orthorhombic TaVB$_4$ (Immm) by PBEsol (remark: doubtful: it includes the strain energy of another functional's geometry) => ΔH$_{mix}$ relative to TaB$_2$ (P6/mmm) and VB$_2$ (P6/mmm) 11.14 meV atom⁻¹